Formula; Symmetry; Method; Net magnetic moment [μB/atom]
Cs3FeO4; I4/mmm; LAK; 0.63